compound & symmetry & system & theory & workfunction [eV] \\
\hline
Mg3Sc4Rh intermetallic & P4/mmm, No. 123 & (110) slab, 6.9 Å thick layer & DFT-r2SCAN & 3.50 \\